Simulation summary

Task: estimate the r²SCAN0 result for Bi$_2$SbAsSe$_2$Te$_4$ in Pm.
Answer: computed E$_g$ 1.33 eV

Task: estimate the HSE06 result for HgBe3S2Se2 in Pmm2.
Answer: computed E$_g$ 2.37 eV

Task: estimate the r²SCAN+rVV10 result for BaRh$_2$Sb in R$\bar{3}$m.
Answer: computed E$_g$ 0.00 eV

Task: estimate the evGW0@r²SCAN result for SrAs$_2$SeS$_3$ in P1.
Answer: computed E$_g$ 2.61 eV

Q: What does evGW@r²SCAN give for Pt$_4$Ge$_4$Te$_3$S in R3?
A: The computed E$_g$ is 0.64 eV.

Task: estimate the HSE06 result for Sb2ZrO5 in Cmc21.
Answer: computed E$_g$ 3.65 eV

Task: estimate the LDA result for Ca$_2$AgGaTe$_4$ in I$\bar{4}$2m.
Answer: computed E$_g$ 1.12 eV

Task: estimate the SCAN result for Al$_2$PtPd in P4/mmm.
Answer: computed E$_g$ 0.00 eV

Q: What does optB88-vdW give for Ga3AlNAs3 in Pm?
A: The computed E$_g$ is 0.00 eV.

Task: estimate the PBEsol result for SrCa$_2$As$_2$ in P$\bar{3}$m1 (using the SrCa$_2$P$_2$ cell parameters).
Answer: computed E$_g$ 1.42 eV

Task: estimate the HSE06 result for BiInSe2 in R3m.
Answer: computed E$_g$ 0.80 eV

Q: What does LDA give for VMo3Cu4Al4 in I4mm (at 8 GPa)?
A: The computed E$_g$ is 0.00 eV.

Q: What does PBEsol+U give for Cd$_2$Gd$_2$NiPtGe$_4$ in C222?
A: The computed E$_g$ is 0.00 eV.

Q: What does CAM-B3LYP give for YAgS2 in P3m1?
A: The computed E$_g$ is 6.00 eV.

Task: estimate the SCAN0 result for CuIn$_3$As$_2$Se$_2$ in P$\bar{4}$m2.
Answer: computed E$_g$ 1.10 eV

Task: estimate the PBEsol result for HoCo3B2 in P6/mmm, hexagonal (uniaxial [11-20] strain of +3%).
Answer: computed E$_g$ 0.00 eV

Task: estimate the r²SCAN+D4 result for AlClBr$_2$ in P1.
Answer: computed E$_g$ 4.53 eV

Q: What does r2SCAN give for HfAuAg in I4mm?
A: The computed E$_g$ is 0.00 eV.

Q: What does HSE06 give for Mg3Zn2Se2Te3 in Imm2?
A: The computed E$_g$ is 2.56 eV.

Q: What does r2SCAN give for zinc-blende CdTe in F-43m (+0.8% uniaxial strain along [110])?
A: The computed E$_g$ is 1.14 eV.
In the lab, unstrained CdTe (sphalerite, F-43m) shows a band gap of 1.5 eV (at Γ).

Q: What does r2SCAN give for La$_2$Co$_2$PbSi in P4mm?
A: The computed E$_g$ is 0.00 eV.

Task: estimate the HSE06 result for Ca$_2$Cu$_2$PAs in P$\bar{6}$m2.
Answer: computed E$_g$ 0.59 eV

Q: What does HSE06 give for Sr$_5$Mg$_3$Ge$_4$ in P$\bar{4}$3m?
A: The computed E$_g$ is 1.04 eV.

Task: estimate the PBEsol result for NiSn in P63/mmc (on the lattice of AuSn).
Answer: computed E$_g$ 0.00 eV